DFT results

CI2⁻ formation by electron attachment to gas-phase CClI2 with loss of a neutral chlorine atom
functional: r²SCAN-D4//ωB97X-D3(BJ)
remark: not checked against measurements
0 K thermochemical limit for the reaction: 0.84 eV

gas-phase electron-impact dissociative ionization e + Mo(C2H4)(CO)5 → Mo(C2H4)(CO)4⁺ + CO + 2e
functional: PBE0-D3(BJ)//ωB97X-D3(BJ)
remark: not checked against measurements
0 K thermochemical limit for the reaction: 9.30 eV

gas-phase ion-pair process e⁻ + Ni(OH)2 → Ni(OH)⁺ + OH⁻ + e⁻
functional: ωB97M-V//ωB97X-D3(BJ)
remark: not checked against measurements
0 K thermochemical limit for the reaction: 10.68 eV

the gas-phase dissociative ionization e⁻ + RuMeF2 → RuF2 + CH3⁺ + 2 e⁻
functional: B2GP-PLYP-D3(BJ)//ωB97X-D3(BJ)
remark: not checked against measurements
0 K thermochemical limit for the reaction: 11.74 eV

reaction ZnH(CF3)(g) + e⁻ → Zn(CF3)⁺(g) + H(g) + 2e⁻
functional: B2GP-PLYP-D3(BJ)//ωB97X-D3(BJ)
remark: not checked against measurements
0 K thermochemical limit for the reaction: 11.48 eV

gas-phase ion-pair formation e⁻ + SiH(NMe2)2 → SiH(NMe2)⁺ + NMe2⁻ + e⁻
functional: CCSD(T)//ωB97X-D3(BJ)
remark: not checked against measurements
0 K thermochemical limit for the reaction: 9.75 eV

gas-phase dissociative ionization e⁻ + Mo(NtBu)2Me → Mo(NtBu)Me⁺ + NtBu + 2 e⁻
functional: PBE0-D3(BJ)//ωB97X-D3(BJ)
remark: not checked against measurements
0 K thermochemical limit for the reaction: 10.93 eV

gas-phase dissociative ionization e⁻ + AlMe(iPr) → AlMe + iPr⁺ + 2 e⁻
functional: PBE0-D3(BJ)//ωB97X-D3(BJ)
remark: not checked against measurements
0 K thermochemical limit for the reaction: 8.85 eV

gas-phase dissociative ionization e⁻ + AlMe2Br → AlMeBr + CH3⁺ + 2 e⁻
functional: ωB97M-V//ωB97X-D3(BJ)
remark: not checked against measurements
0 K thermochemical limit for the reaction: 13.34 eV

gas-phase ion-pair formation e⁻ + SnCl2(OtBu) → SnCl2⁻ + OtBu⁺ (rearranged) + e⁻
functional: r²SCAN-D4//ωB97X-D3(BJ)
remark: not checked against measurements
0 K thermochemical limit for the reaction: 5.73 eV

gas-phase DEA reaction CuClBr + e⁻ → CuBr + Cl⁻
functional: B2GP-PLYP-D3(BJ)//ωB97X-D3(BJ)
remark: not checked against measurements; the double hybrid and the other functionals disagree
0 K thermochemical limit for the reaction: -1.72 eV

gas-phase dissociative ionization e⁻ + MoMe6 → MoMe5 + CH3⁺ + 2 e⁻
functional: r²SCAN-D4//ωB97X-D3(BJ)
remark: not checked against measurements
0 K thermochemical limit for the reaction: 10.96 eV

gas-phase DEA reaction CH3Br + e⁻ → CH3 + Br⁻
functional: CCSD(T)//ωB97X-D3(BJ)
remark: not checked against measurements
0 K thermochemical limit for the reaction: -0.36 eV

dissociative ionization of gaseous Al(O2CH)2 by electron impact to give Al(O2CH), rearranged O2CH⁺ and 2 outgoing electrons
functional: r²SCAN-D4//ωB97X-D3(BJ)
remark: not checked against measurements
0 K thermochemical limit for the reaction: 11.74 eV

gas-phase dissociative electron attachment e⁻ + MoCl2(NMe2) → MoCl(NMe2) + Cl⁻
functional: B2GP-PLYP-D3(BJ)//ωB97X-D3(BJ)
remark: not checked against measurements
0 K thermochemical limit for the reaction: 0.85 eV

the gas-phase dissociative ionization e⁻ + GeF2(NH2)2 → GeF(NH2)2⁺ + F + 2 e⁻
functional: PBE0-D3(BJ)//ωB97X-D3(BJ)
remark: not checked against measurements
0 K thermochemical limit for the reaction: 12.51 eV